Calculated properties

r²SCAN run on tetragonal Ba₂P (space group I4/mmm), at the lattice parameters of Ba₂As finished: frequency of the lowest Γ-point optical mode (negative values denote imaginary frequencies) = -37.45 1/cm
r2SCAN+D3(BJ) run on rhombohedral SrCa₃P₂ (space group R3̄m) finished: enthalpy of formation = -1.01 eV atom⁻¹
GGA-PBEsol run on trigonal GaAlBAs₃ (space group P3m1) finished: B_0 = 82 GPa
r²SCAN run on orthorhombic Pb₄GeSn₃ (space group Cmm2), +2.4% strain applied along the [001] axis finished: longest Pb–neighbour distance in the first coordination sphere = 2.988 angstrom, mean ε_trans = -0.843 %
GGA-PBEsol run on tetragonal Ca₂InGaN₂ (space group P4mm) finished: enthalpy of formation = -0.71 eV atom⁻¹
HSE06 run on monoclinic Cu₂CdSiSSe₃ (space group Cm) finished: mean atomic volume = 21.9 Å^3/atom
PET-OMAD-S (machine-learned potential) run on AgHfZn4 (space group P6/mmm) finished: mean atomic volume = 15.5 Å^3/atom
r²SCAN run on theta-MnN, ε_biax = +2.4% in the (001) plane, all other strains zero finished: magnetization M = 0.00 μB per atom
HSE12 run on rhombohedral SrCaO₂ (space group R3̄m) finished: calculated direct band gap = 5.670 eV
WC run on tetragonal Hf₃Fe₂Ni (space group P4/mmm), +2% strain applied along the [100] axis finished: mean atomic volume = 15.1 Å^3/atom
SevenNet-0 (machine-learned potential) run on orthorhombic ZrTa₅ (space group Cmmm) (remark: without LO-TO splitting) finished: top zone-centre optical mode = 149 1/cm
WC run on MgCd3Se3S (space group R3m) finished: mean atomic volume = 27.0 Å^3/atom
PET-OMAD-S (machine-learned potential) run on Cs2PbSb2 (space group Ibam) finished: enthalpy of formation = -0.30 eV atom⁻¹
SCAN run on rhombohedral Sc₂SeS (space group R3̄m) finished: enthalpy of formation = -1.97 eV atom⁻¹
HSE06 run on TiO2 (space group C2/m) finished: calculated direct band gap = 4.335 eV; vs measured: TiO2 (anatase, I41/amd): smallest direct gap = 3.5 eV
GGA-PBEsol run on orthorhombic TiSnGe₂O₈ (space group Imm2) finished: mean atomic volume = 10.4 Å^3/atom
AM05 run on Ti2Ir3Al (space group P4/mmm) finished: calculated bandgap energy = 0.00 eV
r²SCAN run on orthorhombic Fe₄Pd₃Pt (space group C222) finished: mean atomic volume = 13.8 Å^3/atom
GW (G₀W₀@PBE) run on trigonal ZnS (space group P3m1), +2.4% (0001) biaxial strain finished: calculated bandgap energy = 3.09 eV; vs measured: unstrained ZnS (β, F-43m): band gap = 3.6 eV (0 K)
GGA-PBEsol run on monoclinic Ba₂Cu₃AgO₄ (space group C2/m), under 4.5 GPa pressure finished: frequency of the lowest Γ-point optical mode (negative values denote imaginary frequencies) = 14.54 1/cm
rev-vdW-DF2 run on tetragonal K₂TlTaSe₄ (space group I4̄2m) finished: CBM effective mass = 1.02 m0
r²SCAN run on Ag2Te2S (space group C2/m) finished: density of states within about 0.2 eV of the Fermi energy = 0.451 states/eV per atom
r²SCAN run on orthorhombic Nb₂PtNi (space group Cmmm) finished: density of states within about 0.4 eV of the Fermi energy = 0.683 states/eV per atom
LDA run on rhombohedral LuH₂Cl (space group R3̄m) finished: calculated direct band gap = 1.451 eV